Calculated properties

PBEsol + Landauer transport gives O interstitial at the asymmetric 70° (10 -6 -4 1)/(8 -6 -2 -9) grain boundary in hcp Ru (MLFF-screened site, rank 130 out of 137 counting from the most stable, areal solute concentration 0.99 atoms/nm²) (remark: the same calculation in r2SCAN missed its lab check on pure metals' clean boundaries) an added area-specific resistance vs. the undoped boundary of 0.018 fΩ m², a Sharvin-corrected specific resistance of 0.780 fΩ m², a mean reflection coefficient for electrons arriving from the (10 -6 -4 1) grain of 52.2 %, a mean reflection coefficient for electrons arriving from the (8 -6 -2 -9) grain of 58.0 % and a Landauer–Büttiker conductance per unit area of 0.7056 ×10¹⁵ S/m².